DFT results

crystal, symmetry, system, method, remark, work function [eV]
W5V2, "C2/m, #12", "(0 0 1) surface, t_film = 13.7 Å", GGA-PBEsol, -, 4.0
Ga2Pt4Sr, "P42/mnm, #136", "(0 0 1) surface, t_film = 8.0 Å", optB88-vdW, -, 4.0
BaFe2H6, -, "(10-11) film, about 9 Å thick (on the ordered crystal's own axes), with F for the outermost H", HSE, -, 4.1
Rh3Si, "I4/mcm, #140", "(1 0 1) surface, t_film = 10.8 Å", rev-vdW-DF2, -, 5.2
InAg2Au, "I-4m2, #119", "(1 0 0) surface, t_film = 6.3 Å", MS1, -, 4.3
TaCrB4, P6/mmm, "(11-20) surface, 9.2 Å film", r²SCAN, doubtful, 5.1
MnFe2CoNi2, P4/mmm, "(110) surface, 3.4 Å film", SOGGA, -, 4.6
Si3CSn2, "Cm, #8", "(0 1 0) surface, t_film = 7.7 Å", LDA, -, 4.8